DFT results

When Pb2S3 (Pnma) is calculated with r²SCAN+rVV10, the net moment is 0.00 μB per atom. When defect chalcopyrite ZnGa2S4 (I-4) is calculated with r²SCAN+rVV10, the energy of formation is -0.89 eV per atom.